Simulation summary

According to r2SCAN, potassium rubidium scandium chloride (KRb2ScCl6) in #148 has an ω<sub>max</sub>(Γ) of the simulation cell of 292.8 cm⁻¹ and an energy of mixing ΔE<sub>mix</sub> (reference states: K<sub>3</sub>ScCl<sub>6</sub> and Rb<sub>3</sub>ScCl<sub>6</sub>, both in space group R-3) of -12.95 meV/atom. At the PBEsol+D3(BJ) level, CsRbLi<sub>4</sub>As<sub>2</sub> in Pmm2, #25 shows a V/N of 23.7 Å3/atom.